Calculations on polar orthorhombic (Pca21) ZrO2 with Nb on 6.25% of the cation sites and N on 3.12% of the anion sites (stress-free, one quasi-random Zr30Nb2O62N2 cell, single domain, axis 1 the long one and 3 along the polarization as counted from fluorite) with r2SCAN+rVV10 (remark: not checked against measurements) yield an elastic stiffness coefficient c44 (Voigt notation) of 87 GPa, an elastic stiffness coefficient c55 (Voigt notation) of 87 GPa and an elastic stiffness coefficient c66 (Voigt notation) of 123 GPa.

With r2SCAN+rVV10, we obtain for Pca2₁ Hf0.5Zr0.5O2 with 6.25% Ge on the cation sites (single-domain (001) epitaxial film at -2% in-plane biaxial strain, single Hf15Zr15Ge2O64 SQS, 1 ∥ long axis, 3 ∥ polarization defined relative to the fluorite phase) (remark: not checked against measurements) an elastic stiffness coefficient c44 (Voigt notation) of 92 GPa, an elastic stiffness coefficient c55 (Voigt notation) of 92 GPa and an elastic stiffness coefficient c66 (Voigt notation) of 139 GPa.

Calculations on polar orthorhombic (Pca21) Hf0.5Zr0.5O2 with Ca on 6.25% of the cation sites and compensating vacancies on 3.12% of the O sites ((001) film at 0% biaxial strain, one quasi-random Hf15Zr15Ca2O62 cell, single domain, axis 1 the long one and 3 along the polarization as counted from fluorite) with GGA-PBEsol (remark: not checked against measurements) yield an elastic stiffness coefficient c44 (Voigt notation) of 79 GPa, an elastic stiffness coefficient c55 (Voigt notation) of 72 GPa and an elastic stiffness coefficient c66 (Voigt notation) of 103 GPa.

Calculations on polar orthorhombic (Pca21) ZrO2 with Cr on 12.5% of the cation sites and compensating vacancies on 3.12% of the O sites (fully relaxed, one Zr28Cr4O62 special quasirandom structure (SQS), single-domain, x_1 along the long axis and x_3 along P, with P referenced to fluorite) with HSE06 hybrid DFT (remark: not checked against measurements) yield an elastic stiffness coefficient c44 (Voigt notation) of 73 GPa, an elastic stiffness coefficient c55 (Voigt notation) of 61 GPa and an elastic stiffness coefficient c66 (Voigt notation) of 91 GPa.

Calculations on polar orthorhombic (Pca21) HfO2 with In on 12.5% of the cation sites and compensating vacancies on 3.12% of the O sites (stress-free, one quasi-random Hf28In4O62 cell, single domain, axis 1 the long one and 3 along the polarization as counted from fluorite) with r2SCAN+rVV10 (remark: not checked against measurements) yield an elastic stiffness coefficient c44 (Voigt notation) of 83 GPa, an elastic stiffness coefficient c55 (Voigt notation) of 76 GPa and an elastic stiffness coefficient c66 (Voigt notation) of 113 GPa.

Calculations on polar orthorhombic (Pca21) Hf0.5Zr0.5O2 (single-domain (101) epitaxial film at -2% in-plane biaxial strain, single Hf16Zr16O64 SQS, 1 ∥ long axis, 3 ∥ polarization defined relative to the fluorite phase) with r2SCAN+rVV10 (remark: not checked against measurements) yield an elastic stiffness coefficient c44 (Voigt notation) of 100 GPa, an elastic stiffness coefficient c55 (Voigt notation) of 104 GPa and an elastic stiffness coefficient c66 (Voigt notation) of 147 GPa.

With GGA-PBEsol, we obtain for polar orthorhombic (Pca21) ZrO2 with Sr on 6.25% of the cation sites and compensating vacancies on 3.12% of the O sites (single-domain (111) epitaxial film at -2% in-plane biaxial strain, single Zr30Sr2O62 SQS, 1 ∥ long axis, 3 ∥ polarization defined relative to the fluorite phase) (remark: not checked against measurements) an elastic stiffness coefficient c44 (Voigt notation) of 69 GPa, an elastic stiffness coefficient c55 (Voigt notation) of 65 GPa and an elastic stiffness coefficient c66 (Voigt notation) of 83 GPa.

Calculations on polar orthorhombic (Pca21) HfO2 with La on 6.25% of the cation sites and Nb on 6.25% of the cation sites (single-domain (001) epitaxial film at -2% in-plane biaxial strain, single Hf28La2Nb2O64 SQS, 1 ∥ long axis, 3 ∥ polarization defined relative to the fluorite phase) with GGA-PBEsol (remark: not checked against measurements) yield an elastic stiffness coefficient c44 (Voigt notation) of 87 GPa, an elastic stiffness coefficient c55 (Voigt notation) of 92 GPa and an elastic stiffness coefficient c66 (Voigt notation) of 138 GPa.